First-principles data

r2SCAN meta-GGA predicts that V$_2$AgTlO$_6$ (C2/c) has an unsigned quadrupole coupling constant (QCC) of V of 4.81 MHz and a highest nuclear quadrupole resonance frequency of vanadium of 1.02 MHz. r2SCAN meta-GGA gives AuPd$_4$Mg$_2$Sb (R-3m) an unsigned quadrupole coupling constant (QCC) of Sb of 46.3 MHz and a highest nuclear quadrupole resonance frequency of antimony of 13.9 MHz. r2SCAN meta-GGA gives Zn$_3$Ir$_2$Zr$_3$ (P-62m) an unsigned quadrupole coupling constant (QCC) of Zn of 11.7 MHz and a highest nuclear quadrupole resonance frequency of zinc of 3.11 MHz. r2SCAN meta-GGA predicts that CuSr$_2$S$_3$ (Immm) has an unsigned quadrupole coupling constant (QCC) of Cu of 9.91 MHz and a highest nuclear quadrupole resonance frequency of copper of 5.46 MHz.